Simulation summary

According to GGA-PBEsol, TaW5 [Cmmm, No. 65] has a θ_D from the mean sound velocity of 359.3 K.
At the GGA-PBEsol level, Cs2MoOI5 [I4mm, No. 107] (remark: not the ground state; without LO-TO splitting) shows a maximum zone-center phonon frequency (no LO-TO splitting) of 962 cm^-1.
According to DFT-LDA, AgIrS2 [R-3m, No. 166] (remark: doubtful: the gap is so narrow that the bands may be crossed or inverted) has a computed E_gap of 0.11 eV.
At the r²SCAN level, Sr2Nb2S7 [Cmc21] shows a directional harmonic mean hole mass ⟨1/m_h*⟩⁻¹ of 1.193 m_0.
At the vdW-DF-cx level, TaRhPt [P63/mmc, No. 194] shows a volume per atom of 15.4 A^3/atom.
According to HSE, Sc2O2Se [P-3m1, No. 164] (-3% uniaxial strain along [0001], other dimensions held) has a computed min. direct gap of 3.105 eV, an E_strained − E_unstrained of 10.82 meV per atom and a uniaxial stress (+ tensile, − compressive) of -7.993 GPa.
At the rMS-RPBEl level, NaSr2AsO [P4/mmm, No. 123] shows a directional harmonic mean hole mass ⟨1/m_h*⟩⁻¹ of 0.231 m_0.
According to GGA-PBEsol, Hf2N2Te [Immm, No. 71] has a K_0 of 123 GPa.
According to GW (G₀W₀@HSE06), LaPbSbO6 [P312, No. 149] has a computed min. direct gap of 4.482 eV.
At the r2SCAN+SOC level, Ga7NAs6 [I-4m2] (remark: doubtful: it includes the strain energy of another functional's geometry) shows a heat of formation of -0.35 eV atom⁻¹.
According to HSE, Mg2AgZn3 [R-3m, No. 166] has a frequency of the lowest Γ-point optical mode (negative values denote imaginary frequencies) of 61.18 cm^-1.
At the r²SCAN level, cobalt monogermanide [Pnma, No. 62] shows a DOS near E_F (about ±0.2 eV) of 0.762 states/eV per atom.